Computed values

1. lanthanum cobalt telluride (La4CoTe) [C2/c]: r²SCAN Te 5s electron count per atom (filled states) 1.6, centre of gravity of the occupied Te 5s states with respect to the Fermi energy -12.06 eV, Te 5p electron count per atom (filled states) 4.3, centre of gravity of the occupied Te 5p states with respect to the Fermi energy -3.97 eV
2. Ca-Rh compound Ca2Rh [Fm-3m]: r²SCAN Rh 4d electron count per atom (filled states) 9.2, centre of gravity of the occupied Rh 4d states with respect to the Fermi energy -1.53 eV
3. gadolinium nickel oxide (GdNi7O12) [Im-3]: r2SCAN+U O 2p electron count per atom (filled states) 5.0, centre of gravity of the occupied O 2p states with respect to the Fermi energy -3.61 eV
4. Ta3Mn3N [I41md]: r²SCAN Ta 5d electron count per atom (filled states) 3.9, centre of gravity of the occupied Ta 5d states with respect to the Fermi energy -2.76 eV, Mn 3d electron count per atom (filled states) 5.7, centre of gravity of the occupied Mn 3d states with respect to the Fermi energy -2.85 eV, N 2p electron count per atom (filled states) 4.1, centre of gravity of the occupied N 2p states with respect to the Fermi energy -6.49 eV
5. calcium cobalt iridium arsenide (CaCoIrAs2) [I-4m2]: r²SCAN Co 3d electron count per atom (filled states) 7.9, centre of gravity of the occupied Co 3d states with respect to the Fermi energy -2.23 eV, Ir 5d electron count per atom (filled states) 8.1, centre of gravity of the occupied Ir 5d states with respect to the Fermi energy -3.49 eV, As 4s electron count per atom (filled states) 1.7, centre of gravity of the occupied As 4s states with respect to the Fermi energy -12.39 eV
6. rhodium tin germanide (Rh5Sn2Ge) [Pbam]: r²SCAN Ge 4s electron count per atom (filled states) 1.3, centre of gravity of the occupied Ge 4s states with respect to the Fermi energy -9.72 eV, Ge 4p electron count per atom (filled states) 2.7, centre of gravity of the occupied Ge 4p states with respect to the Fermi energy -4.30 eV
7. Ti3AsN2 [P63/mmc]: r²SCAN Ti 3d electron count per atom (filled states) 2.7, centre of gravity of the occupied Ti 3d states with respect to the Fermi energy -3.35 eV, As 4s electron count per atom (filled states) 1.6, centre of gravity of the occupied As 4s states with respect to the Fermi energy -11.94 eV, As 4p electron count per atom (filled states) 3.6, centre of gravity of the occupied As 4p states with respect to the Fermi energy -3.98 eV
8. Mg8AgSn2 [C2/m]: r²SCAN Ag 4d electron count per atom (filled states) 9.9, centre of gravity of the occupied Ag 4d states with respect to the Fermi energy -5.66 eV, Sn 5s electron count per atom (filled states) 1.8, centre of gravity of the occupied Sn 5s states with respect to the Fermi energy -7.83 eV, Sn 5p electron count per atom (filled states) 4.4, centre of gravity of the occupied Sn 5p states with respect to the Fermi energy -2.88 eV
9. Ti-Nb-Zn compound TiNbZn4 [Pmmm]: r²SCAN Ti 3d electron count per atom (filled states) 3.2, centre of gravity of the occupied Ti 3d states with respect to the Fermi energy -1.44 eV, Nb 4d electron count per atom (filled states) 4.9, centre of gravity of the occupied Nb 4d states with respect to the Fermi energy -1.99 eV, Zn 3d electron count per atom (filled states) 9.9, centre of gravity of the occupied Zn 3d states with respect to the Fermi energy -7.38 eV
10. sodium cerium yttrium oxide (Na2CeYO4) [P2/m]: r2SCAN+U O 2p electron count per atom (filled states) 5.0, DOS-weighted average of E − E_VBM over occupied O 2p states -4.26 eV
11. Ba-Ir-Pt compound Ba8IrPt2 [C2/m]: r²SCAN Ba 5p electron count per atom (filled states) 6.0, centre of gravity of the occupied Ba 5p states with respect to the Fermi energy -14.09 eV, Ir 5d electron count per atom (filled states) 8.9, centre of gravity of the occupied Ir 5d states with respect to the Fermi energy -1.57 eV, Pt 5d electron count per atom (filled states) 9.5, centre of gravity of the occupied Pt 5d states with respect to the Fermi energy -2.80 eV
12. Cu2TeS [R3m]: r²SCAN S 3p electron count per atom (filled states) 4.9, centre of gravity of the occupied S 3p states with respect to the Fermi energy -3.60 eV
13. SrIn2(P2O7)2 [C2/c]: r²SCAN O 2p electron count per atom (filled states) 5.0, DOS-weighted average of E − E_VBM over occupied O 2p states -2.73 eV
14. ScNiPdGa [F-43m]: r²SCAN Ga 4s electron count per atom (filled states) 1.2, centre of gravity of the occupied Ga 4s states with respect to the Fermi energy -7.11 eV, Ga 4p electron count per atom (filled states) 2.6, centre of gravity of the occupied Ga 4p states with respect to the Fermi energy -3.17 eV
15. Ho-Co-Ga compound HoCoGa5 [P4/mmm]: r²SCAN Ho 5d electron count per atom (filled states) 2.6, centre of gravity of the occupied Ho 5d states with respect to the Fermi energy -3.08 eV, Co 3d electron count per atom (filled states) 8.0, centre of gravity of the occupied Co 3d states with respect to the Fermi energy -1.84 eV, Ga 4s electron count per atom (filled states) 1.1, centre of gravity of the occupied Ga 4s states with respect to the Fermi energy -6.65 eV
16. Tl4CdV5O15Cl [P4]: r²SCAN V 3d electron count per atom (filled states) 2.9, DOS-weighted average of E − E_VBM over occupied V 3d states -3.46 eV, O 2p electron count per atom (filled states) 4.8, DOS-weighted average of E − E_VBM over occupied O 2p states -2.46 eV, Cl 3p electron count per atom (filled states) 5.6, DOS-weighted average of E − E_VBM over occupied Cl 3p states -1.42 eV
17. SrC2O2N2 [R3c]: r²SCAN C 2p electron count per atom (filled states) 1.7, DOS-weighted average of E − E_VBM over occupied C 2p states -6.14 eV, O 2p electron count per atom (filled states) 4.8, DOS-weighted average of E − E_VBM over occupied O 2p states -2.88 eV, N 2p electron count per atom (filled states) 3.9, DOS-weighted average of E − E_VBM over occupied N 2p states -3.25 eV
18. Nb-W compound NbW3 [Fm-3m]: r²SCAN Nb 4d electron count per atom (filled states) 4.3, centre of gravity of the occupied Nb 4d states with respect to the Fermi energy -2.53 eV, W 5d electron count per atom (filled states) 4.9, centre of gravity of the occupied W 5d states with respect to the Fermi energy -2.59 eV
19. SrCaMnNbO6 [I-4m2]: r2SCAN+U Mn 3d electron count per atom (filled states) 4.9, DOS-weighted average of E − E_VBM over occupied Mn 3d states -4.41 eV, Nb 4d electron count per atom (filled states) 2.6, DOS-weighted average of E − E_VBM over occupied Nb 4d states -5.55 eV, O 2p electron count per atom (filled states) 5.1, DOS-weighted average of E − E_VBM over occupied O 2p states -3.96 eV
20. Mn-Pt-Ga compound MnPt2Ga2 [Pmmn]: r²SCAN Ga 4p electron count per atom (filled states) 2.2, centre of gravity of the occupied Ga 4p states with respect to the Fermi energy -4.00 eV
21. Zr-Pt-In-Al compound Zr3Pt3In2Al [Amm2]: r²SCAN Zr 4d electron count per atom (filled states) 2.9, centre of gravity of the occupied Zr 4d states with respect to the Fermi energy -2.72 eV, Pt 5d electron count per atom (filled states) 8.9, centre of gravity of the occupied Pt 5d states with respect to the Fermi energy -4.20 eV, In 5s electron count per atom (filled states) 1.1, centre of gravity of the occupied In 5s states with respect to the Fermi energy -6.50 eV
22. K3GeF7 [P4/mbm]: r²SCAN F 2p electron count per atom (filled states) 5.7, DOS-weighted average of E − E_VBM over occupied F 2p states -2.70 eV
23. Sr-Ca-Ag compound Sr3CaAg2 [C2/m]: r²SCAN Ag 4d electron count per atom (filled states) 9.9, centre of gravity of the occupied Ag 4d states with respect to the Fermi energy -5.13 eV
24. rubidium lithium palladium bromide (Rb2LiPdBr6) [R-3m]: r2SCAN+rVV10 Rb 4p electron count per atom (filled states) 6.0, centre of gravity of the occupied Rb 4p states with respect to the Fermi energy -10.34 eV, Pd 4d electron count per atom (filled states) 8.7, centre of gravity of the occupied Pd 4d states with respect to the Fermi energy -3.59 eV, Br 4p electron count per atom (filled states) 5.5, centre of gravity of the occupied Br 4p states with respect to the Fermi energy -2.56 eV